DFT results

rev-vdW-DF2//r²SCAN+rVV10 predicts that the reaction Si-H* + Hf(NEt2)4 → Si-Hf(NEt2)3* + HNEt2 (ligand exchange on a hydrogen-ended surface) on Si(100)-(2×1):H, one H per surface dimer atom (1.18 nm² slab cell) (remark: not checked against measurements; a lower path may exist) has an overall energy barrier including desorption (largest rise from any state to a later one) of 0.73 eV.
RPBE//r²SCAN+rVV10 gives the etch step *Hf + *OH + HCl(g) + H2O(g) → *Hf-Cl + H2O(g) + H2O(g) (HCl turning OH into H2O, with H2O as the proton's relay) on hydroxylated monoclinic HfO2(-111), with 2.3 terminal OH and 2.3 bridging OH per nm² (1.31 nm² cell) (remark: not checked against measurements; a better way to the gas may need less; no saddle was found; the barrier from the intact adsorbed state is unknown) an overall barrier including desorption (largest rise from any state to a later one) of 1.27 eV.
RPBE//r²SCAN+rVV10 gives the etch step (*O)SiF3 + HF(g) + HF(g) → *OH + HF(g) + SiF4(g) (HF breaking the last Si-O back bond, with a second HF as the proton's relay; once the site has reacted with 2 HF) on amorphous SiO2 with an OH coverage of 4.1 nm⁻² (site with one Si atom initially bonded to three F (1.56, 1.57, 1.57 Å) and one O (1.60 Å), 1.45 nm² surface cell) (remark: r2SCAN+rVV10 missed its lab check on barriers; a better way to the gas may need less; a higher saddle may lie on the way; one patch of a glass that a learned potential made; one site of one small amorphous model; the surface is metastable, as it has a lower form) an overall barrier including desorption (largest rise from any state to a later one) of 1.06 eV.
rev-vdW-DF2//r²SCAN+rVV10 predicts that the etch step *IrBr2 + *Br → IrBr3(g) (the Ir is an adatom, and takes Br from the terrace) on Ir(111) whose terrace holds 3.9 Br atoms per nm² (lateral cell area of 1.02 nm²) (remark: not checked against measurements; a higher saddle may lie on the way; its electronic state is in doubt; the open-shell product is less sure; the saddle may be that of another motion) has an overall barrier including desorption (largest rise from any state to a later one) of 4.64 eV.
HSE06-D3(BJ)//r²SCAN+rVV10 gives the etch step (*Ge)2(*SiH)GeH + CF3(g) → (*Ge)2(*SiH)Ge• + CHF3(g) (CF3• taking H) on Si0.5Ge0.5(100) (2×1) reconstruction with one H on each atom of the dimers (lateral cell area of 1.22 nm²) (remark: this method missed its lab check on barriers; no saddle was found; one random arrangement of the alloy; semilocal DFT tends to lower or remove radicals' barriers; the barrier from the intact adsorbed state is unknown) an overall barrier including desorption (largest rise from any state to a later one) of 0.17 eV.
rev-vdW-DF2 predicts that near-surface diffusion of atomic F into the Mo(110) slab (the most weakly bound atom of an adsorbed layer of 5.3 F atoms/nm² (3 per cell), with the others left on the surface, from its most stable site on the surface to that 2.15 to 4.3 Å deep) (remark: not checked against measurements; the saddle leads to a state with another adatom moved) has a ZPE-uncorrected overall barrier of 5.85 eV, a ZPE-corrected barrier minus uncorrected barrier of 0.03 eV and a preexponential factor A at 300 °C of 1.3e+12 s⁻¹.